DFT results

optB88-vdW//r2SCAN+rVV10 run on H/Ru(0001) (θ = 1 ML, fcc hollows), H2 adsorbed, 1.01 nm² supercell (remark: not checked against measurements) finished: molecular adsorption energy (negative if bound) = -0.06 eV
PBEsol ΔSCF on r2SCAN+rVV10 geometries run on gaseous boron trichloride (BCl3), Cl atom (bonded to B; one of 3 alike), free molecule finished: core-level Cl 2p3/2 binding energy (from the vacuum level, calibrated to one measured line) = 206.87 eV, core-level Cl 2p3/2 binding-energy shift (relative to Cl bonded to H in gaseous HCl) = -0.52 eV
HSE06 on r2SCAN geometries run on amorphous oxide with a metal composition of In:Ga:Zn = 1:3:2, O atom (bonded to 2 In and 2 Zn at 1.98 to 2.21 Å), quenched, defect-free, sample ID 2 (remark: such values missed their lab check; a learned potential made the glass) finished: quadrupole coupling C_Q of ¹⁷O = 2.68 MHz
r2SCAN+rVV10//rev-vdW-DF2 run on SiF3I adsorbed on Ni-terminated δ-Ni2Si(100) (axes b < a < c) (remark: the same calculation in rev-vdW-DF2 missed its lab check) finished: adsorption energy (negative if bound) = -0.96 eV, formation energy (against HF(g), SiH4(g), HI(g) and H2(g)) = -5.70 eV
r2SCAN ΔSCF on r2SCAN+rVV10 geometries run on Ir(111) slab with a p(2×2) array of O adatoms in threefold fcc positions (¼ monolayer), C atom (in C14H17Ru; bonded to H, 2 C and Ru; one of 8 alike) of the adsorbed product of the step Ru(EtCp)2 → C14H17Ru* + H* (Ru(EtCp)2 dissociates at a C-H bond of an ethyl's CH3), 0.98 nm⁻² coverage (remark: not checked against measurements; the product may have lower forms) finished: initial-state part of the C 1s shift (relative to C bonded to H, 2 C and Ru in gaseous Ru(EtCp)2, 1.43, 1.43 and 2.18 Å from its heavy neighbours, after adding the adsorbate-free surface's work function) = 1.29 eV
r2SCAN+rVV10//rev-vdW-DF2 run on CHNH adsorbed on Si-terminated ZrSi2(021) (axes c < a < b) (remark: the same calculation in rev-vdW-DF2 missed its lab check) finished: formation energy (against CH4(g), NH3(g) and H2(g)) = 1.14 eV
optB88-vdW//rev-vdW-DF2 run on adsorbed MoCl4 on Si-terminated Mo5Si3(110) (remark: the same calculation in rev-vdW-DF2 missed its lab check; a bond is so stretched that an adsorbate may be little more than its pieces; some starts fell apart, so it may be short-lived) finished: adsorption energy (negative if bound) = -3.48 eV, formation energy (against Mo(s), HCl(g) and H2(g)) = -4.28 eV
DD-RSH-CAM + a hydrogenic model with r2SCAN's band mass run on zinc-blende InSb (space group F-43m, #216), Si-on-Sb substitution (Si_{Sb}) (remark: an unsure finite-size correction; spin-orbit coupling matters here, and is left out; this method missed its lab check) finished: transition level above valence band (0/-1) = 0.02 eV, transition level below conduction band (0/-1) = 0.42 eV
r2SCAN-D4/SMD//B3LYP-D4 with no outer waters run on binding of H3PO4 to [Ge(OH)4] in water to give [Ge(H2PO4)(OH)3(H2O)], ligand, in any protonation state: phosphate (remark: not checked against measurements, and ωB97M-V/SMD's mean absolute error on binding constants is 8.1 log units) finished: log10 of the equilibrium constant at 25 °C = -1.1
DD-RSH-CAM run on rutile MgF2 (space group P42/mnm), Sb on Mg's site finished: distance from the Sb atom to its nearest neighbour, Mg (charge -4) = 2.66 Å, displacement of the Sb atom from the lattice site (charge -4) = 1.18 Å, distance from the Sb atom to its nearest neighbour, Mg (charge -5) = 2.76 Å, displacement of the Sb atom from the lattice site (charge -5) = 1.77 Å
LAK on r2SCAN geometries run on In-Zn-O in the amorphous phase (In:Zn at. ratio 1:3), O atom (bonded to 1 In and 3 Zn; 2.50 Å from the defect) at interstitial H (charge -1; as H on metal; nearest metals Zn at 1.6 Å, Zn at 1.7 Å, Zn at 2.6 Å, Zn at 2.6 Å and Zn at 2.8 Å) (remark: such values missed their lab check; a learned potential made the glass; usually not the lowest form at this charge; includes a lasting rearrangement of the glass) finished: quadrupole coupling C_Q of ¹⁷O = -2.63 MHz
transition-state theory on rev-vdW-DF2//r2SCAN+rVV10 run on bare W(110) surface, reaction Si(OH)(OtBu)3 → Si(OtBu)3* + OH* (Si(OH)(OtBu)3 = tris(tert-butoxy)(hydroxy)silane), lateral cell area 1.13 nm², under 10 Pa of gas (remark: this method missed its lab check on sticking probabilities; crowded by its periodic images; the adsorbed molecule has a nearly broken bond; the saddle may be that of another motion) finished: log10 of the rate constant of the reaction from the adsorbed state in s⁻¹ (250 °C) = 12.1